Within DFT (LDA), a Bi-on-Ti substitution (Bi_Ti) (next to 3 S and 3 Se) in triclinic Ti2Pt3S5Se5 (P1) (on 1 of 4 sublattice sites) (remark: doubtful: it includes the strain energy of another functional's geometry) is found to have an energy of substitution of 3.72 eV. A Br-on-Te substitution (Br_Te) (site 2 of 2) in orthorhombic La4AsTe3 (Cmmm) (on 1 of 12 sublattice sites) was studied in r2SCAN+SOC (remark: doubtful: it includes the strain energy of another functional's geometry), where its energy of substitution equals 0.45 eV.